First-principles data

Formula, Space group, System, Theory, Calculated minimum direct energy gap [eV]
YSc5In2N8, "R3m, #160", +4.5% uniaxial strain along [11-20], r²SCAN+D3(BJ), 1.681
Cu2InScO4, "P-3m1, #164", on the lattice of Cu2InAlO4, HSEsol, 3.200
Sc2SeTe2, -, "2D form, +2.4% uniaxial strain in its plane, at right angles to a shortest lattice vector", DFT-HSE06, 1.856
MgSn2O3, -, "2D form, +4% uniaxial strain along a shortest lattice vector", HSE06@PBE, 3.297